Crystal	Symmetry	Method	Shear modulus [GPa]	Young's modulus [GPa]
zinc blende BeTe	-	r2SCAN+rVV10	43	104
C1 V2	P3̄m1	r2SCAN	98	258
As1 Ta1	I4₁md	r2SCAN	104	264
Cr2SiO4	Fddd	r2SCAN+U	67	169
Ga5 Mn1 V1	P4/mbm	r2SCAN	56	139
Ag2 Ca3 P4 Zn2	P3̄m1	r2SCAN	41	103
Cd8 S1 Te7	F4̄3m	r2SCAN+rVV10	14	37
Hf8 Mn1 Te6	Pmmn	r2SCAN	39.6	98
Cl4 Li2 Sr1	I4̄	r2SCAN	13	34
SrSn3Te4	P4/mmm	r2SCAN+rVV10	20	51
D023 MnPd3	I4/mmm	r2SCAN	55	149
Ge3 Se1 Th4	I4/mmm	r2SCAN	52	131
C1 Pd1 Ti2	P6₃/mmc	r2SCAN	61	166
Nb1 Pd1 Ti2	Fm3̄m	r2SCAN	54	144
MnIr3	Pm-3m	r2SCAN	163	411
Ni3PdSi4	P21/m	r2SCAN	81	211